First-principles data

crystal & space group & system & functional & result \\
\hline
M-type gadolinium tantalate & #15 & Na replacing Gd (NaGd), 1 in every 4 substituted & r2SCAN & cell spin magnetic moment 19 Bohr magnetons; largest local spin magnetic moment μ_spin 6.929 Bohr magnetons \\
ordered CoGe0.625Si0.375 & #146 & - & r2SCAN & cell parameter a 6.360 Å; c 15.67 Å \\
Cs2SCl4Br2 & I4/mmm & Se substituting for Br, 1 in 8 & LDA & cell spin magnetic moment 1 Bohr magnetons; largest local spin magnetic moment μ_spin 0.775 Bohr magnetons \\
actinium oxybromide (AcOBr) & #129 & (100) facet, 8.5 Å thick film & PBEsol & electron affinity 1.6 eV \\